First-principles data

Compound & Space group & System & Method & Remark & Result \\
\hline
Ga$_{2}$Th$_{2}$O$_{7}$ (gallium thorium oxide) & Fd$\bar{3}$m, cubic & - & DFT (r2SCAN) & - & magnetic moment per atom 0.00 Bohr magnetons per atom \\
ordered CdTe$_{0.5}$Se$_{0.5}$ & I$\bar{4}$2d, tetragonal & - & hybrid DFT (HSE06) & - & computed direct band gap 1.41 eV; computed E$_{g}$ (with SOC) 1.20 eV; density 5.60 g/cm³; energy relative to competing phases 9 meV/atom \\
BaMgF$_{4}$ (barium magnesium fluoride) & Cmc2$_{1}$, orthorhombic & - & r2SCAN+rVV10 & - & magnetic moment per atom 0.00 Bohr magnetons per atom \\
La2ThTe5 & Pnma & (011) surface & DFT (r2SCAN) & on (011), N next to La, H to Te & r2SCAN dissociative adsorption energy of NH$_{3}$ (adjacent fragments) 0.36 eV \\